Calculated properties

GGA-PBEsol predicts that perovskite-type SrTiO3 in which hafnium replaces 5 of the titanium atoms in 8 formula units (one quasi-random cell, stress-free, space group P1) (remark: not checked against measurements) has a lowest zone-center optical phonon (40-atom cell, no LO-TO splitting) of 51 cm-1 and a highest zone-center optical phonon (40-atom cell, no LO-TO splitting) of 829 cm-1.

transition-state theory on r2SCAN+rVV10 (no better than guessing on published processes) predicts that the initial uptake of bis(ethylcyclopentadienyl)ruthenium after the inhibitor 1,2,4-triazole (100 Pa; a full layer wherever it stays) on TiN(100) (bare) vs. a-Si3N4 (NH2: 4.3 nm⁻², NH: 4.3 nm⁻²) (precursor at 10 Pa) (remark: this method missed its lab check on sticking probabilities; first steps on ideal surfaces, not a film's selectivity; one patch of a glass that a learned potential made; the slab has a lower form; this approach missed its lab check on selectivity; uptake on Si3N4 is rough; uptake on TiN(100) may be too low) has a log10 of the uptake rate on TiN(100) over that on Si3N4 (150 °C) of -12.8, a log10 of the uptake rate on TiN(100) over that on Si3N4 (250 °C) of -10.2 and a log10 of the uptake rate on TiN(100) over that on Si3N4 (350 °C) of -8.5.

r²SCAN gives an O atom (bonded to 1 Ga and 3 Zn; 2.85 Å from the defect) at interstitial H (charge -1; as a hydroxyl; nearest metals Zn at 2.2 Å, Ga at 2.3 Å, Zn at 2.5 Å, Zn at 2.6 Å and Zn at 2.7 Å) in amorphous Ga-Zn oxide (Ga:Zn = 1:5) (remark: not checked against measurements; a learned potential made the glass; metals trap two of the electrons, and in HSE06 such forms are almost never as stable as charge +1; includes a lasting rearrangement of the glass; without the cell's charged background, about 0.2 eV higher per unit of positive charge; with the core hole its sign may differ) an initial-state O 1s binding-energy shift (relative to its element's mean in the defect-free film) of -0.57 eV and an initial-state O 1s binding-energy shift (relative to the same atom without the defect) of -0.36 eV.

LAK on r2SCAN geometries gives an O atom (bonded to 1 Ga and 2 Zn at 1.80 to 1.96 Å) in amorphous In-Ga-Zn-O (In:Ga:Zn = 1:1:4) (defect-free, quenched sample 3) (remark: such values missed their lab check; a learned potential made the glass) a quadrupole coupling C_Q of ¹⁷O of 4.82 MHz.

r²SCAN gives the I1 stacking fault on (0001) in GaN [P63mc] (under 2% tensile biaxial strain in the plane) (remark: not checked against measurements) a fault energy of 30.2 mJ/m².

r2SCAN+rVV10 gives a 5-atom Au cluster on bare cubic TaN(100), distorted (lowest form found, unreacted with the surface) (remark: this method missed its lab check; the thin slab's layers came apart, and that gain counts as binding; a larger cell may hold a lower, longer shape; the slab's magnetism may be an artefact; a soft, vacancy-free slab, unlike the real crystal) a binding energy per atom against isolated adatoms (positive if bound) of 0.37 eV, an energy to detach one atom as an isolated adatom of 0.99 eV, an energy per atom relative to the bulk metal of 0.18 eV, a binding energy per atom against free atoms (positive if bound) of 3.63 eV and an energy to split into adsorbed clusters of 3 and 2 atoms of 1.04 eV.

r2SCAN+rVV10 on rescaled r2SCAN geometries gives S trapped at a vacancy of Cu in CuAl2 [I4/mcm] (S next to 5 Al and 1 Cu, one Al atom moved from its own site to a site of Cu, including the vacancy's formation, S taken from S2 gas, removed Cu referred to the pure element) (remark: not checked against measurements) a solution energy (without zero-point energy) of 0.26 eV and a solution energy (with zero-point energy from r2SCAN) of 0.28 eV.

r2SCAN+rVV10 predicts that one Ne atom in Si2N2O glass (at one cell's lowest site, centred 3.19 Å from the nearest atom of the undisturbed glass, closest contact Ne to O 3.19 Å, at rest) (remark: a learned potential made the glass) has a Bader charge of Ne of -0.02 e, a largest displacement of an atom of the glass of 0.00 Å and a strain energy of the glass of 0.00 eV.